Computed values

HISS predicts that the (100) La2TaN3O surface [Immm] (slab thickness = 4.0 Å) has a theoretical band gap of 2.6 eV.